First-principles data

crystal  symmetry  system  functional  remark  result
Ag₂GeSTe₂  #36  uniaxially strained by +0.8% along [100]  r²SCAN  -  median energy of the optical transitions 2.926 eV; energy relative to the unstrained cell 0.168 meV/atom; uniaxial stress, positive in tension 0.255 GPa
SrCa2TeN4  Pmn21  -  mBJ  -  median energy of the optical transitions 7.725 eV
SrVSbO₆  #1  -  HSE06  -  median energy of the optical transitions 8.000 eV
YbFCl  #129  under an applied pressure of 12 GPa  HSE06  -  median energy of the optical transitions 12.73 eV
CuAu-type copper indium sulfide  -  uniaxially strained by +0.5% along [110]  r²SCAN  -  median energy of the optical transitions 4.531 eV; energy relative to the unstrained cell 0.062 meV/atom; uniaxial stress, positive in tension 0.219 GPa
FrNa₂LiCu₂P₂  #12  under an applied pressure of 3 GPa  PBEsol  -  median energy of the optical transitions 2.736 eV
CuGa4AlTe8  P-42m  -  PBEsol  -  median energy of the optical transitions 3.095 eV
SrNiH6  R-3m  -  HSE06+BSE  -  median energy of the optical transitions 4.629 eV
LiLuH₄  #88  -  HSE06+BSE  -  median energy of the optical transitions 5.699 eV
NaCaP  #216  -  HSE06+BSE  -  median energy of the optical transitions 4.125 eV
chalcopyrite CuBSe₂  -  (001) in-plane biaxial strain of -4.5%  SOGGA11  -  median energy of the optical transitions 4.353 eV; energy relative to the unstrained cell 30.24 meV/atom; mean in-plane stress, positive in tension -6.716 GPa
Rb₂VSeCl₅  #107  keeping the Rb₂NbSeCl₅ lattice  r²SCAN  -  median energy of the optical transitions 3.975 eV
AuSbS₂  #62  under an applied pressure of 3 GPa  r²SCAN  -  median energy of the optical transitions 3.299 eV
α-carbon monoxide  -  uniaxially strained by -2.4% along [001]  rev-vdW-DF2  -  median energy of the optical transitions 10.05 eV; energy relative to the unstrained cell 0.158 meV/atom; uniaxial stress, positive in tension -0.029 GPa
Mg₂CuGaSe₄  #82  under an applied pressure of 6 GPa  r²SCAN  -  median energy of the optical transitions 6.294 eV
ilmenite-type CuVO3  R-3  -  r²SCAN  -  median energy of the optical transitions 1.540 eV
Sn₃CdS₄  #215  -  PBEsol  -  median energy of the optical transitions 3.644 eV
calcium zirconate  #38  keeping the PbZrO₃ lattice  r²SCAN  -  median energy of the optical transitions 8.121 eV
VCoNiSi₃  #160  uniaxially strained by +0.75% along [1-100]  r²SCAN  -  median energy of the optical transitions 2.595 eV; energy relative to the unstrained cell 0.655 meV/atom; uniaxial stress, positive in tension 2.131 GPa
Li₂YLuS₄  #119  -  PBEsol  -  median energy of the optical transitions 5.585 eV
AlSCl  #160  uniaxially strained by +1.6% along [11-20]  rev-vdW-DF2  -  median energy of the optical transitions 7.559 eV; energy relative to the unstrained cell 1.344 meV/atom; uniaxial stress, positive in tension 1.207 GPa
rhombohedral Ba₂BiTaO₆  -  -  G0W0+BSE  -  median energy of the optical transitions 6.106 eV
bismuth chloride  #59  -  r²SCAN+D3(BJ)  -  median energy of the optical transitions 5.872 eV
InGa₆P₄Sb₃  #8  uniaxially strained by +1.5% along [010]  r²SCAN  -  median energy of the optical transitions 3.791 eV; energy relative to the unstrained cell 1.686 meV/atom; uniaxial stress, positive in tension 1.544 GPa
BaVSbO₆  #149  keeping the BaTaSbO₆ lattice  r²SCAN  -  median energy of the optical transitions 5.825 eV
Sn2Cd2S3Se  Pmm2  on the lattice of Pb2Cd2S3Se  PBEsol  -  median energy of the optical transitions 3.788 eV
Ba2CdSe2F2  P-4m2  +1.2% shear strain between [100] and [001]  HSE06+BSE  -  median energy of the optical transitions 6.057 eV
sodium hydrosulfide  #129  -  BEEF-vdW  doubtful: it relaxed to a cell whose proportions differ from the given one's by over 8%  median energy of the optical transitions 7.811 eV
cobalt phosphosulfide  #14  -  mBEEF  -  median energy of the optical transitions 3.775 eV
RuAg₂O₂F₄  #12  -  SOGGA  -  median energy of the optical transitions 1.744 eV
lead metastannate  #161  -  HSE06+BSE  -  median energy of the optical transitions 6.136 eV
LaAlSe₂  #8  under an applied pressure of 3 GPa  evGW0@r²SCAN  -  median energy of the optical transitions 5.209 eV